Calculated properties

Within TASK on r2SCAN+rVV10 geometries, (111)-oriented polar orthorhombic HfO₂ (space group Pca2_1) between short-circuited (0001)-oriented ruthenium electrodes (6 cation planes thick, hcp Ru strained to fit the film, abrupt single-domain model, polarization counted from cubic fluorite, with 1 O added for each outermost cation at its top interface, polarized away from the top interface) (remark: not checked against measurements) is found to have a ΔΦBn (top interface, vs. stoichiometric interface) of 1.04 eV.
Within PBEsol on r2SCAN+rVV10 geometries, a shorted capacitor of polar (Pca21) Hf0.5Zr0.5O2 (001) between N-ended TiN(111) electrodes (8 cation planes thick, ordered alloy, rock-salt TiN strained to fit the film, abrupt single-domain model, polarization counted from cubic fluorite, with 1/2 O added and 1/2 H added for each outermost cation at its top interface, polarized toward the top interface) (remark: not checked against measurements; an electrode reconstructed; an electrode reconstructed in the reference capacitor) is found to have a ΔΦBn (top interface, vs. stoichiometric interface) of -1.74 eV.
Within RPBE on r2SCAN+rVV10 geometries, a wurtzite AlN(0001) thin-film capacitor with its top and bottom Pt(111) electrodes shorted together (8 cation planes thick, fcc Pt strained to fit the film, abrupt single-domain model, with 1/3 H added for each outermost cation at its top interface, polarized toward the top interface) (remark: not checked against measurements; an electrode reconstructed; an electrode reconstructed in the reference capacitor) is found to have a ΔΦBn (top interface, vs. stoichiometric interface) of -0.08 eV.
Within LDA on r2SCAN+rVV10 geometries, (001)-oriented polar orthorhombic ZrO₂ (space group Pca2_1) between short-circuited (110)-oriented molybdenum electrodes (8 cation planes thick, bcc Mo strained to fit the film, abrupt single-domain model, polarization counted from cubic fluorite, with 1/2 O added and 1/2 H added for each outermost cation at its top interface, polarized away from the top interface) (remark: not checked against measurements) is found to have a ΔΦBn (top interface, vs. stoichiometric interface) of -0.16 eV.
a shorted capacitor of polar (Pca21) Hf0.5Zr0.5O2 (111) between Pt(111) electrodes (6 cation planes thick, ordered alloy, fcc Pt strained to fit the film, abrupt single-domain model, polarization counted from cubic fluorite, with La in place of all the outermost cations and 1/2 O removed for each outermost cation at its top interface, polarized toward the top interface) was studied in RPBE on r2SCAN+rVV10 geometries (remark: not checked against measurements; an electrode reconstructed; an electrode reconstructed in the reference capacitor), where its ΔΦBn (top interface, vs. stoichiometric interface) equals 0.56 eV.
Within PBEsol on r2SCAN+rVV10 geometries, a wurtzite Al₀.₆₇Sc₀.₃₃N(0001) thin-film capacitor with its top and bottom Mo(110) electrodes shorted together (8 cation planes thick, ordered alloy with zigzag chains of the rarer cation, bcc Mo strained to fit the film, abrupt single-domain model, with 1/3 N removed and 1/3 O added for each outermost cation at its top interface, polarized away from the top interface) (remark: not checked against measurements) is found to have a ΔΦBn (top interface, vs. stoichiometric interface) of 0.00 eV.
(001)-oriented polar orthorhombic Hf₀.₅Zr₀.₅O₂ (space group Pca2_1) between short-circuited (110)-oriented tungsten electrodes (8 cation planes thick, ordered alloy, bcc W strained to fit the film, single domain, polarization counted from cubic fluorite, with Ge in place of all the outermost cations at its top interface, polarized away from the top interface) was studied in PBEsol on r2SCAN+rVV10 geometries (remark: not checked against measurements; an interface reacted), where its ΔΦBn (top interface, vs. stoichiometric interface) equals 1.09 eV.